Simulation summary

Formula  Symmetry  Case  Functional  Remark  Result
YLa5O9  No. 146  neutral Va_La (site 3 of 3), 30-atom cell  GGA-PBE  -  total spin moment m_s of the cell 3 Bohr magnetons; largest on-site spin moment 0.306 Bohr magnetons
ordered Ga3.5Al0.5NP3  No. 8  Si_N (next to 3 Al and 1 Ga), 1 in 6  GGA-PBE  -  unit-cell parameter a 6.514 Å; unit cell dimension b 3.761 Å; length of lattice vector c 24.66 Å; doped-site bond distance d_avg, averaged over the 4 nearest neighbours 2.516 Å; ΔV_atom/V_atom 2.271 %
(11-20)-oriented AlGaInN3 surface  No. 156  8.2 Å film  GGA-PBE  -  mean distance to the closest neighbouring atom 1.927 Å; film thickness (nucleus to nucleus) 7.134 Å; shortest interatomic distance 1.817 Å
SnGe2  P3m1  P substituting for Ge (next to 3 Ge and 1 Sn), 1 in 16  r²SCAN  -  D(E) averaged from about 0.4 eV below to about 0.4 eV above E_F 0.117 states/eV per atom
Cd2SeTe  P3m1  (11-20) surface, 6.7 Å film  GGA-PBEsol  -  mean distance to the closest neighbouring atom 2.640 Å; film thickness (nucleus to nucleus) 5.005 Å; shortest interatomic distance 2.570 Å
ordered Ga1.5Al0.5O3  No. 8  neutral Al_Ga (site 1 of 3), 30-atom cell, from the pure elements  GGA-PBE  -  defect formation energy -2.92 eV
Co4Fe  No. 12  -  GGA-PBEsol  -  formation energy per atom 0.03 eV atom⁻¹
ordered Sc0.5In0.25Al0.25N  No. 156  neutral Sc_Al, 32-atom cell, from the pure elements  SCAN  doubtful: it includes the strain energy of another functional's geometry  defect formation energy -1.36 eV
ordered Ga0.25Al0.75As0.25Sb0.75  No. 160  -  DFT-LDA  doubtful: it includes the strain energy of another functional's geometry  formation energy per atom -0.20 eV atom⁻¹
(11-20)-oriented ordered PbS0.5Te0.5 surface  No. 166  8.7 Å film  GGA-PBEsol  -  γ_surf 0.33 J/m^2
(10-10)-oriented HfN surface  No. 194  5.4 Å film  r²SCAN  doubtful  D(E) averaged from about 0.2 eV below to about 0.2 eV above E_F 0.246 states/eV per atom
Ca6SnPbO2  Fm-3m  -  MACE-MPA-0 (machine-learned potential)  -  atomic volume 23.4 Å³ per atom
rhombohedral WS2  -  atomically thin sheet, 2 layers  PBE+D3(BJ)  -  cleavage energy 0.58 J/m^2
Tl2InSbS4  I-42m  -  GGA-PBE  -  formation energy per atom -0.23 eV atom⁻¹
ordered Al0.5In0.5P0.75As0.25  No. 38  -  B3LYP  -  computed electronic band gap 2.67 eV
(010)-oriented SnIn surface  No. 67  4.6 Å film  r²SCAN  -  D(E) averaged from about 0.2 eV below to about 0.2 eV above E_F 0.619 states/eV per atom